Compound	Symmetry	Case	Method	Remark	Substitutional energy [eV]
orthorhombic strontium hafnate	Pnma	Ca-for-Hf substitution (Ca_Hf), 1 in 8	WC	doubtful: it includes the strain energy of another functional's geometry	7.7
2H-WS2	P63/mmc	Zr substituting for W, 1 in 8	r2SCAN+D3(BJ)	-	-0.7
niobium monosulfide	P-3m1	Pd-for-Nb substitution (Pd_Nb), 1 in 18	vdW-DF-C09	doubtful: it includes the strain energy of another functional's geometry	1.4
Ca3Pt4Zn7	P-1	Ta-for-Ca substitution (Ta_Ca) (18-fold site), 1 in 6	r2SCAN+SOC	doubtful: it includes the strain energy of another functional's geometry	2.3